DFT results

rhombohedral PdCoO2 (0001)/hexagonal Al5C3N (0001) / r2SCAN+rVV10 (remark: this method failed a lab check: work of separation) / work of separation 3.18 J/m²
cubic ZrMo2 (110)/cubic InP (110) / r2SCAN+rVV10 (remark: this method failed a lab check: work of separation) / work of separation 3.32 J/m²
cubic Ca3BiN (110)/layered LiNbO2 (0001) / r2SCAN+rVV10 / work of separation 1.00 J/m² / shortest distance across 2.38 Å / interface dipole 1.29 eV
cubic PbSe (100)/cubic SnF3 (100) / r2SCAN+rVV10 / work of separation 0.252 J/m² / shortest distance across 2.65 Å / interface dipole -0.146 eV
P4/mmm TaRu(101) on Fm-3m Pd(111), fit 2 / r2SCAN+rVV10 / work of separation 4.82 J/m² / shortest distance across 2.42 Å / contact potential -0.581 eV
Ca-terminated orthorhombic perovskite-type CaSnO3 (010)/Ir (111) interface / r2SCAN+rVV10 (remark: this method failed a lab check: a work of adhesion's change between two substrates) / work of separation 1.19 J/m² / work of adhesion (at most twice the metal's surface energy) 1.19 J/m² / contact angle 126 degrees
BaO-terminated cubic perovskite-type BaTiO3 (001)/K (110) interface / r2SCAN+rVV10 (remark: this method failed a lab check: a work of adhesion's change between two substrates) / work of separation 0.230 J/m² / work of adhesion (at most twice the metal's surface energy) 0.227 J/m² / contact angle 44.7 degrees
hexagonal InGaO3 (0001)/orthorhombic Ta3N5 (110) / r2SCAN+rVV10 / work of separation 2.00 J/m² / shortest distance across 1.88 Å / interface dipole -0.908 eV
P42/mnm NiF2(100) on Fm-3m CdO(100) / r2SCAN+rVV10 / work of separation 0.529 J/m² / shortest distance across 2.08 Å / interface dipole 1.77 eV
Fm-3m Co(111) on P-4m2 HgCdTe2(100) [zincblende (110)] / r2SCAN+rVV10 (remark: this method failed a lab check: work of separation) / work of separation 1.57 J/m²
α-Al (111)/antifluorite K2S (110), coincidence cell 3 / r2SCAN+rVV10 (remark: this method failed a lab check: work of separation) / work of separation 0.687 J/m²
tetragonal Cu2CdSnS4 (001)/cubic SrTiO3 (100) / r2SCAN+rVV10 / work of separation 0.873 J/m² / shortest distance across 1.94 Å / interface dipole -0.134 eV
cubic ScPd3 (100)/fcc Cu (111), coincidence cell 2 / r2SCAN+rVV10 / work of separation 3.20 J/m² / shortest distance across 2.41 Å / contact potential -0.224 eV
P4/mmm TiAl(001) on R3m InSe(0001), fit 2 / r2SCAN+rVV10 (remark: this method failed a lab check: work of separation) / work of separation 2.63 J/m²
R3m MoS2(0001) on P63/mmc WSe2(0001) / r2SCAN+rVV10 / work of separation 0.354 J/m² / shortest distance across 3.63 Å / interface dipole 0.265 eV
Fm-3m BaTe(100) on P-421m BaSe3(100), fit 2 / r2SCAN+rVV10 / work of separation 0.468 J/m² / shortest distance across 2.60 Å / interface dipole -0.959 eV
Imm2 Cu2GeTe3(010) on P42/mnm GeO2(100) / r2SCAN+rVV10 (remark: this method failed a lab check: work of separation) / work of separation 0.409 J/m²
P3121 Se(10-10) on Fm-3m ZrO2(110) / r2SCAN+rVV10 / work of separation 0.522 J/m² / shortest distance across 2.54 Å / interface dipole 0.499 eV
Im-3m Nb(100) on Fm-3m CaO(100) / r2SCAN+rVV10 (remark: this method failed a lab check: work of separation) / work of separation 2.30 J/m²
tetragonal Zr3GeO8 (001)/Ruddlesden-Popper Ba2ZrS4 (001) / r2SCAN+rVV10 / work of separation 0.852 J/m² / shortest distance across 2.77 Å / interface dipole 1.45 eV
C2/m CuAl(11-2) on P6/mmm HfB2(10-11) / r2SCAN+rVV10 / work of separation 3.24 J/m² / shortest distance across 2.12 Å / contact potential 0.0390 eV
cubic Pr2O3 (110)/tetragonal BaTiO3 (110) / r2SCAN+rVV10 / work of separation 1.74 J/m² / shortest distance across 1.91 Å / interface dipole -1.70 eV
tetragonal Sn (101)/cubic ScS (100) / r2SCAN+rVV10 / work of separation 0.943 J/m² / shortest distance across 2.96 Å / contact potential 1.35 eV
Pbcm CaNb2O4(100) on I-4 Hg2GeSe4(001) / r2SCAN+rVV10 / work of separation 1.38 J/m² / shortest distance across 2.64 Å / interface dipole -0.243 eV